Calculated properties

With r2SCAN shifted to the HSE06 gap, we obtain for CsCuBeS2 (Cmme) a refractive index extrapolated to infinite wavelength of 2.14, a high-frequency dielectric constant of 4.57, a 589 nm refractive index of 2.23, a static electronic birefringence of 0.156, a birefringence at a wavelength of 589 nm of 0.228 and an Abbe's number of 15. Calculations on trigonal KMnFeCl6 (P312) with r2SCAN+U+rVV10 shifted to the HSE06 gap yield a refractive index extrapolated to infinite wavelength of 1.82, a high-frequency dielectric constant of 3.30, a 589 nm refractive index of 1.95, a static electronic birefringence of 0.055, a birefringence at a wavelength of 589 nm of 0.137 and a photon energy hν at the 1 per micron onset of direct absorption of 2.34 eV. Calculations on triclinic C12H32Se2Si4 (P-1) with r2SCAN+rVV10 shifted to the HSE06 gap yield a refractive index extrapolated to infinite wavelength of 1.70, a high-frequency dielectric constant of 2.90, a 589 nm refractive index of 1.73, a static electronic birefringence of 0.079, a birefringence at a wavelength of 589 nm of 0.085 and an Abbe's number of 38. Calculations on orthorhombic Al4GeS7 (Pmn21) with r2SCAN shifted to the HSE06 gap yield a refractive index extrapolated to infinite wavelength of 2.18, a high-frequency dielectric constant of 4.74, a 589 nm refractive index of 2.27, a static electronic birefringence of 0.050, a birefringence at a wavelength of 589 nm of 0.058 and an Abbe's number of 17. With r2SCAN shifted to the HSE06 gap, we obtain for Ag3Bi3ZrS8 (R-3m) a refractive index extrapolated to infinite wavelength of 3.43, a high-frequency dielectric constant of 11.8, a 589 nm refractive index of 4.57, a static electronic birefringence of 0.398, a birefringence at a wavelength of 589 nm of 1.239 and a photon energy hν at the 1 per micron onset of direct absorption of 2.05 eV. Calculations on orthorhombic CaBi2Ta2O9 with r2SCAN shifted to the HSE06 gap yield a refractive index extrapolated to infinite wavelength of 2.21, a high-frequency dielectric constant of 4.89, a 589 nm refractive index of 2.27, a static electronic birefringence of 0.015, a birefringence at a wavelength of 589 nm of 0.017 and an Abbe's number of 27. With r2SCAN shifted to the HSE06 gap, we obtain for tetragonal ordered Sr0.5Ca0.5F2 (I41/amd) a refractive index extrapolated to infinite wavelength of 1.46, a high-frequency dielectric constant of 2.14, a 589 nm refractive index of 1.47, a static electronic birefringence of 0.001, a birefringence at a wavelength of 589 nm of 0.001 and an Abbe's number of 110. Calculations on Ra2NiTe3O12 (R-3m) with r2SCAN+U shifted to the HSE06 gap yield a refractive index extrapolated to infinite wavelength of 1.93, a high-frequency dielectric constant of 3.72, a 589 nm refractive index of 1.97, a static electronic birefringence of 0.061, a birefringence at a wavelength of 589 nm of 0.068 and an Abbe's number of 28. Calculations on ferroelectric KDP (KH2PO4) with r2SCAN shifted to the HSE06 gap yield a refractive index extrapolated to infinite wavelength of 1.51, a high-frequency dielectric constant of 2.28, a 589 nm refractive index of 1.52, a static electronic birefringence of 0.046, a birefringence at a wavelength of 589 nm of 0.047 and an Abbe's number of 88. When KH2PO4 (I-42d) is measured, the refractive index is 1.49 (single crystal), the electronic permittivity is 2.28 (single crystal, at 500 nm, in the basal plane, square of index near 500 nm, not long-wavelength limit) and the size of the birefringence is 0.041 (single crystal, green light, optically negative). Calculations on monoclinic LaWBO6 (P21) with r2SCAN shifted to the HSE06 gap yield a refractive index extrapolated to infinite wavelength of 1.96, a high-frequency dielectric constant of 3.83, a 589 nm refractive index of 1.99, a static electronic birefringence of 0.006, a birefringence at a wavelength of 589 nm of 0.006 and an Abbe's number of 39. Calculations on Ba2TiSe4 (Pnma) with r2SCAN+rVV10 shifted to the HSE06 gap yield a refractive index extrapolated to infinite wavelength of 2.51, a high-frequency dielectric constant of 6.32, a 589 nm refractive index of 2.81, a static electronic birefringence of 0.072, a birefringence at a wavelength of 589 nm of 0.131 and a photon energy hν at the 1 per micron onset of direct absorption of 2.59 eV. With r2SCAN+U+rVV10 shifted to the HSE06 gap, we obtain for monoclinic Cs3LiCr2Cl9 (C2/m) a refractive index extrapolated to infinite wavelength of 2.61, a high-frequency dielectric constant of 6.79, a 589 nm refractive index of 1.63, a static electronic birefringence of 1.402, a birefringence at a wavelength of 589 nm of 0.873 and a photon energy hν at the 1 per micron onset of direct absorption of 0.57 eV.